Simulation summary

## F6IrLiRb [#149]
PBEsol results
density: 4.446 g/cm³
mean distance to the nearest neighbour: 2.050 Å
lattice constant a: 5.302 Å
lattice constant c: 6.115 Å
mean distance from the Ir site to its 6 nearest neighbours: 1.945 Å

## CoRuAs2 [P21/m]
PET-OMat-S (machine-learned potential) results
volume: 14.6 Å³ per atom

## C2H12Ga2N2 [P21/c]
vdW-DF-C09 results
theoretical band gap: 4.85 eV

## Ni2SiSe4 [Fd-3m]
TPSS results
remark: doubtful: it includes the strain energy of another functional's geometry
formation energy: -0.20 eV per atom